1. La3RhAl3Sn2 (space group P31m): hybrid DFT (HSE06) density of states within about 0.4 eV of the Fermi level 0.317 states/eV per atom
2. hexagonal titanium niobium tungsten nitride (TiNbWN3) (space group P-6, No. 174): hybrid DFT (HSE06) density of states within about 0.4 eV of the Fermi level 0.045 states/eV per atom
3. trigonal IrRhNiAl3 intermetallic (space group P3m1, No. 156), Hg atom occupying an Al lattice site (next to 3 Ir, 2 Ni and 3 Rh), 1 in 18: rev-vdW-DF2 density of states within about 0.4 eV of the Fermi level 0.496 states/eV per atom
4. hexagonal Mg3Zr intermetallic (space group P63/mmc, No. 194), neutral Mg monovacancy, 24-atom cell: DFT (PBEsol) density of states within about 0.4 eV of the Fermi level 0.752 states/eV per atom
5. fluorite-type In2Pt, Hg atom occupying an In lattice site, 1 in 16: hybrid DFT (HSE06) density of states within about 0.4 eV of the Fermi level 0.354 states/eV per atom
6. Pd6AgGa2 (space group Fmmm): DFT (r2SCAN) density of states within about 0.4 eV of the Fermi level 0.341 states/eV per atom, shear modulus (Hill average) 45.05 GPa, Young's modulus (Hill average) 123.6 GPa, Poisson's ratio (Hill average) 0.372, longitudinal speed of sound in a polycrystal 4.492 km/s, transverse speed of sound in a polycrystal 2.029 km/s
7. orthorhombic tungsten molybdenum vanadium telluride (WMo2VTe8) (space group Pmm2, No. 25), I atom occupying a Te lattice site (site 3 of 4), 1 in 16: r2SCAN+rVV10 density of states within about 0.4 eV of the Fermi level 0.159 states/eV per atom, spin polarisation near the Fermi level -31.66 %, net spin moment of the cell 1 μB, largest spin moment on one atom 1.269 μB
8. monoclinic tantalum tungsten molybdenum nitride (TaWMo2N4) (space group C2, No. 5), neutral N monovacancy (next to 3 Mo, 2 Ta and 1 W), 24-atom cell: DFT (r2SCAN) density of states within about 0.4 eV of the Fermi level 0.396 states/eV per atom
9. Ti4CuAl (space group P4/mmm), neutral Al-on-Cu antisite, 24-atom cell: DFT (r2SCAN) density of states within about 0.4 eV of the Fermi level 0.838 states/eV per atom
10. trigonal hafnium iron telluride (Hf6FeTe2) (space group P31m, No. 157), Cl atom occupying a Te lattice site, 1 in 6: DFT (PBEsol) density of states within about 0.4 eV of the Fermi level 0.730 states/eV per atom
11. tetragonal lanthanum indium telluride (La5InTe4) (space group I4/m, No. 87), neutral Te monovacancy, 30-atom cell: DFT (PBEsol) density of states within about 0.4 eV of the Fermi level 0.641 states/eV per atom
12. hexagonal tantalum niobium nitride (Ta2NbN3) (space group P63/mmc, No. 194), Pb atom occupying a Ta lattice site, 1 in 16: DFT (PBEsol) density of states within about 0.4 eV of the Fermi level 0.274 states/eV per atom